We ran LDA on Zn substituting for Co in Co2Al3 intermetallic [I4/mmm, #139] (substitution level 1/10) (remark: doubtful: it includes the strain energy of another functional's geometry) and found that its energy of substitution is 1.59 eV.
We ran PET-MAD-S 1.6 (machine-learned potential) on Pt substituting for Au (10-fold site) in Au2CuSn intermetallic [R3m, #160] (substitution level 1/16) and found that its energy of substitution is -0.58 eV.
We ran PET-OMAD-S+D3(BJ) (machine-learned potential) on Zr substituting for Hf in HfS3 (hafnium trisulfide) [P2_1/m, #11] (substitution level 1/12) and found that its energy of substitution is -0.11 eV.
When In substituting for Si (5-fold site) in calcium platinum gallium silicide Ca2Pt4GaSi3 [C222, #21] (substitution level 1/9) is calculated with r2SCAN (remark: doubtful), the energy of substitution is 0.66 eV.
When Cd substituting for Ag (next to 4 Ag and 8 Al) in Ag3Al5 [P-4m2] (1 in 12) is calculated with mBEEF (remark: doubtful: it includes the strain energy of another functional's geometry), the energy of substitution is 0.54 eV.
When Pt substituting for Co in full-Heusler Co2MnGa (substitution level 1/16) is calculated with PET-OMat-S (machine-learned potential), the energy of substitution is -0.49 eV.
When Ge substituting for P (site 5 of 6) in TaNb3AsP3 [Cm, #8] (substitution level 1/12) is calculated with MACE-MPA-0 (machine-learned potential), the energy of substitution is 1.41 eV.
We ran HSE06 on Sb substituting for Ge in CdGePAs [C2, #5] (substitution level 1/10) (remark: doubtful) and found that its energy of substitution is 1.61 eV.
When Sr substituting for La in La3Pt2CuIn3 intermetallic [P31m, #157] (substitution level 1/9) is calculated with PBEsol, the energy of substitution is 0.74 eV.
We ran PET-OMat-S+D3(BJ) (machine-learned potential) on Sn substituting for Sb (site 4 of 6) in BiInSb6Te12 [P1] (1 in 12) and found that its energy of substitution is -0.41 eV.
When Ge substituting for Si (site 8 of 10) in tin silicide SnSi5 [P1, #1] (substitution level 1/30) is calculated with r2SCAN, the energy of substitution is -0.01 eV.
When As substituting for P in Zn2SnSiP4 [I-4, #82] (substitution level 1/16) is calculated with PET-MAD-S 1.6 (machine-learned potential), the energy of substitution is 0.18 eV.